Task: estimate the HSE06 result for MoSi2-type AlAu2.
Answer: density of states within about 0.2 eV of the Fermi energy 0.204 states/eV per atom and Fermi-surface average of v_F 13.36 10⁵ m/s

Q: What does optB88-vdW give for TaTi5 (space group Cmmm)?
A: The density of states within about 0.2 eV of the Fermi energy is 2.072 states/eV per atom.

Q: What does HISS give for AuTa5 (space group C2/m)?
A: The density of states within about 0.2 eV of the Fermi energy is 0.511 states/eV per atom.

Q: What does LDA give for Nb5As2P3 (space group P-6m2)?
A: The density of states within about 0.2 eV of the Fermi energy is 0.254 states/eV per atom.

Q: What does HSEsol give for Zn2RuSc (space group I4/mmm)?
A: The density of states within about 0.2 eV of the Fermi energy is 0.276 states/eV per atom and the Fermi-surface average of v_F is 7.657 10⁵ m/s.

Q: What does r2SCAN+rVV10+SOC give for ZrSi2-type hafnium disilicide (ε_biax = +1.5% in the (010) plane, all other strains zero)?
A: The density of states within about 0.2 eV of the Fermi energy is 0.241 states/eV per atom, the strain-induced change in total energy is 8.214 meV atom⁻¹ and the average of the two in-plane principal stresses (tension taken as positive) is 5.313 GPa.

Q: What does optB88-vdW give for HfNbPd4 (space group Pmmm) (on the lattice of TaNbPd4)?
A: The density of states within about 0.2 eV of the Fermi energy is 0.619 states/eV per atom.

Q: What does optPBE-vdW give for W3Ru (space group Immm)?
A: The density of states within about 0.2 eV of the Fermi energy is 0.863 states/eV per atom and the Fermi-surface average of v_F is 4.153 10⁵ m/s.

Q: What does rSCAN give for Al2ScB6 (space group P6/mmm)?
A: The density of states within about 0.2 eV of the Fermi energy is 0.174 states/eV per atom.

Task: estimate the r2SCAN+D3(BJ) result for Ta2SnS4Se2 (space group C2/m).
Answer: density of states within about 0.2 eV of the Fermi energy 0.168 states/eV per atom

Task: estimate the TM result for MoWTiTa (space group F-43m).
Answer: density of states within about 0.2 eV of the Fermi energy 1.213 states/eV per atom and Fermi-surface average of v_F 5.090 10⁵ m/s

Task: estimate the GAM result for ZrTa3B4 (space group Pmm2).
Answer: density of states within about 0.2 eV of the Fermi energy 0.223 states/eV per atom

Q: What does PBEsol give for Mo8Ta (space group I4/mmm) (P = 3 GPa)?
A: The density of states within about 0.2 eV of the Fermi energy is 0.517 states/eV per atom.

Task: estimate the vdW-DF result for Ru2BaBP (space group I4mm).
Answer: density of states within about 0.2 eV of the Fermi energy 0.246 states/eV per atom

Task: estimate the BEEF-vdW result for SrMgInZn (space group R3m) (on the lattice of SrMgAgZn).
Answer: density of states within about 0.2 eV of the Fermi energy 0.636 states/eV per atom and Fermi-surface average of v_F 5.071 10⁵ m/s

Task: estimate the r2SCAN+SOC result for AgPtW2 (space group Amm2).
Answer: density of states within about 0.2 eV of the Fermi energy 0.801 states/eV per atom

Q: What does LDA give for Al2Ru5 (space group R-3m)?
A: The density of states within about 0.2 eV of the Fermi energy is 1.074 states/eV per atom, the near-E_F spin polarization is 5.58 % and the maximum local spin moment is 0.918 μB.

Q: What does r2SCAN+SOC give for MnTiBa2Se6 (space group P-3m1) ((0001) plane strained biaxially by +1.5%) (remark: not the ground state)?
A: The density of states within about 0.2 eV of the Fermi energy is 0.221 states/eV per atom, the maximum local spin moment is 3.284 μB and the maximum on-site orbital magnetic moment (absolute value) is 0.028 μB.

Task: estimate the HSE06 result for CuPdBaSi (space group R3m).
Answer: density of states within about 0.2 eV of the Fermi energy 0.347 states/eV per atom and Fermi-surface average of v_F 7.183 10⁵ m/s

Q: What does PBEsol give for WMo3N4 (space group P-6m2) ([11-20] axis strained by +1.6%, remaining dimensions unchanged)?
A: The density of states within about 0.2 eV of the Fermi energy is 0.532 states/eV per atom, the strain-induced change in total energy is 5.021 meV atom⁻¹ and the longitudinal stress in uniaxial tension (+) or compression (−) is 9.884 GPa.

Task: estimate the r2SCAN result for CuPtCo (space group P4/nmm).
Answer: density of states within about 0.2 eV of the Fermi energy 0.568 states/eV per atom, near-E_F spin polarization -45.80 % and maximum local spin moment 2.089 μB

Q: What does r2SCAN+D3(BJ)-ATM give for HfPt2Au (space group I4/mmm)?
A: The density of states within about 0.2 eV of the Fermi energy is 0.275 states/eV per atom and the Fermi-surface average of v_F is 7.154 10⁵ m/s.

Task: estimate the PBEsol result for CuPdSrGe2 (space group I-4m2) (P = 4 GPa).
Answer: density of states within about 0.2 eV of the Fermi energy 0.469 states/eV per atom

Task: estimate the PBEsol result for Ti5Ru (space group P4/mmm).
Answer: density of states within about 0.2 eV of the Fermi energy 1.374 states/eV per atom, G_H 60.89 GPa, E_Hill 159.3 GPa, elastic stiffness constant C11 256.5 GPa, elastic stiffness constant C12 78.87 GPa and elastic stiffness constant C13 106.1 GPa